Calculated properties

We ran DFT-LDA on SnSi2CGe2(100) (Imm2) (5.6 Å thick film) and found that its work function Φ is 5.00 eV.

When the (110) surface of rock-salt InN (Fm-3m) (6.6 Å film) is calculated with optB86b-vdW, the work function Φ is 4.73 eV.